Simulation summary

r2SCAN predicts that the neutral point defect V_Zn (next to 2 Co) in ZrCoZn4 (space group Pmma) (24-atom host supercell) has a largest shift of a host atom of 0.366 Å.

r2SCAN gives the neutral point defect B_i in Ti3ZnCN (space group P-3m1) (48-atom host supercell) a largest shift of a host atom of 0.295 Å.

r2SCAN gives the neutral point defect V_Zr (15-fold site) in Zr3AuC (space group Cmcm) (30-atom host supercell) a largest shift of a host atom of 0.166 Å.

r2SCAN predicts that the neutral point defect Y_i in YCuZnAl2 (space group I4mm) (25-atom host supercell) has a largest shift of a host atom of 1.368 Å.

r2SCAN predicts that a neutral Y-on-Te antisite in YAsTe (space group P4/nmm) (48-atom cell) has a largest shift of a host atom of 0.683 Å.

r2SCAN predicts that the neutral point defect Vac_V (8-fold site) in V5P3 (space group P63/mcm) (32-atom host supercell) has a largest shift of a host atom of 0.114 Å.

r2SCAN gives the neutral point defect H_i in Nb2WMoSi8 (space group Cmm2) (36-atom host supercell) a largest shift of a host atom of 0.134 Å.

r2SCAN predicts that the neutral point defect H_i in CaYPd6 (space group P-6m2) (24-atom host supercell) has a largest shift of a host atom of 0.062 Å.